DFT results

When Ga₂Al₂P₃Sb [R3m, No. 160] is calculated with PET-OMat-S (machine-learned potential), the shear modulus (Hill average) is 37.53 GPa, the Young's modulus (Hill average) is 94.52 GPa, the elastic constant C11 is 114.9 GPa, the elastic constant C12 is 39.16 GPa, the elastic constant C13 is 35.26 GPa and the elastic constant C33 is 141.4 GPa.

When RbK2LaBr6 [R3] is calculated with DFT (PBEsol), the shear modulus (Hill average) is 3.65 GPa, the Young's modulus (Hill average) is 9.96 GPa, the elastic constant C11 is 19.27 GPa, the elastic constant C12 is 12.90 GPa and the elastic constant C13 is 9.42 GPa.

When GaAl₃P₂Sb₂ [Cm, No. 8] is calculated with PET-OMat-S (machine-learned potential), the shear modulus (Hill average) is 36.27 GPa, the Young's modulus (Hill average) is 90.74 GPa, the Poisson's ratio (Hill average) is 0.251, the Vickers hardness (empirical estimate) is 5.477 GPa, the longitudinal speed of sound in a polycrystal is 5.376 km/s and the transverse speed of sound in a polycrystal is 3.101 km/s.

When Sr₅S₄Se [C2/m, No. 12] is calculated with PET-OMat-S (machine-learned potential), the shear modulus (Hill average) is 30.79 GPa, the Young's modulus (Hill average) is 75.06 GPa, the Poisson's ratio (Hill average) is 0.219, the longitudinal speed of sound in a polycrystal is 4.774 km/s, the transverse speed of sound in a polycrystal is 2.863 km/s and the elastic Debye temperature is 308.6 K.